Calculated properties

At the PBEsol level, the (010) surface of PbHfS3 (space group Pnma) (7.6 Å film) (remark: doubtful: it includes the strain energy of another functional's geometry) shows a surface energy γ of 0.6 J m⁻².

According to WC, alpha-PbO2-type GeO2 (010) (space group Pbcn, no. 60) (thickness t = 8.1 Å) (remark: doubtful: it includes the strain energy of another functional's geometry) has a surface energy γ of 1.6 J m⁻².

According to PET-OMat-S (machine-learned potential), the (100) surface of TiNiSi2 (space group Pmmn) (5.8 Å film) has a surface energy γ of 1.3 J m⁻².

According to PET-OMAD-S+D3(BJ) (machine-learned potential), delafossite CuInO2 (10-10) (thickness t = 4.8 Å) has a surface energy γ of 1.8 J m⁻².

At the PET-OMat-S (machine-learned potential) level, rock-salt TlI (001) (thickness t = 3.6 Å) shows a surface energy γ of 0.1 J m⁻².

According to WC, AlInN2 (11-20) (space group R-3m, no. 166) (thickness t = 9.2 Å) (remark: doubtful: it includes the strain energy of another functional's geometry) has a surface energy γ of 1.9 J m⁻².

At the r²SCAN+rVV10 level, corundum-type In2O3 (0001) (space group R-3c, no. 167) (thickness t = 12.3 Å) (remark: doubtful: it includes the strain energy of another functional's geometry) shows a surface energy γ of 1.5 J m⁻².

According to PET-OMAD-S (machine-learned potential), InGaAlP3 (11-20) (space group P3m1, no. 156) (thickness t = 8.0 Å) has a surface energy γ of 0.8 J m⁻².

At the SevenNet-0 (machine-learned potential) level, TaN (10-10) (space group P6_3/mmc, no. 194) (thickness t = 12.5 Å) shows a surface energy γ of 1.4 J m⁻².

At the PBE level, BeGePAs (11-20) (space group R3m, no. 160) (thickness t = 9.5 Å) shows a surface energy γ of 0.8 J m⁻².

At the WC level, NbP (110) (space group I4_1md, no. 109) (thickness t = 10.6 Å) (remark: doubtful: it includes the strain energy of another functional's geometry) shows a surface energy γ of 2.5 J m⁻².

At the PET-OMat-S (machine-learned potential) level, Mo4Ag (010) (space group Fmmm, no. 69) (thickness t = 6.6 Å) shows a surface energy γ of 2.2 J m⁻².

At the PBEsol level, tetragonal BaFe2As2 (101) (thickness t = 3.7 Å) (remark: doubtful) shows a surface energy γ of 1.3 J m⁻².

According to PBE, SrCa3O4 (11-20) (space group R-3m, no. 166) (thickness t = 8.6 Å) (remark: doubtful: it includes the strain energy of another functional's geometry) has a surface energy γ of 1.4 J m⁻².

According to RPBE, MnP-type NiSi (100) (thickness t = 7.7 Å) (remark: doubtful: it includes the strain energy of another functional's geometry) has a surface energy γ of 2.0 J m⁻².

According to SevenNet-l3i5 (machine-learned potential), β-GaAlO3 (100) (thickness t = 5.9 Å) has a surface energy γ of 0.6 J m⁻².

In the lab, Co (Fm-3m) shows a mean surface energy of 1.95 J/m² (solid at melting point). At the PBE level, fcc Co (110) (thickness t = 7.5 Å) shows a surface energy γ of 2.4 J m⁻².

At the EAM (force field) level, L12 AlCu3 (111) (thickness t = 4.3 Å) shows a surface energy γ of 1.4 J m⁻².

At the MACE-MPA-0 (machine-learned potential) level, HfZrO4 (001) (space group P2_1, no. 4) (thickness t = 5.3 Å) shows a surface energy γ of 2.0 J m⁻².

At the MACE-MPA-0 (machine-learned potential) level, TaW (100) (space group C2/m, no. 12) (thickness t = 6.4 Å) shows a surface energy γ of 3.4 J m⁻².

At the PBEsol level, MoNi (100) (space group P4/nmm, no. 129) (thickness t = 11.0 Å) (remark: doubtful: it includes the strain energy of another functional's geometry) shows a surface energy γ of 2.7 J m⁻².

According to r2SCAN, Sn4PbS3Te2 (11-20) (space group R3m, no. 160) (thickness t = 6.5 Å) (remark: doubtful: it includes the strain energy of another functional's geometry) has a surface energy γ of 0.3 J m⁻².

According to PET-OMat-S (machine-learned potential), Zn2SSe (11-20) (space group R3m, no. 160) (thickness t = 5.9 Å) has a surface energy γ of 0.4 J m⁻².

At the PBEsol level, the (100) surface of Ni3Sb (space group Pmmn) (8.4 Å film) shows a surface energy γ of 1.5 J m⁻².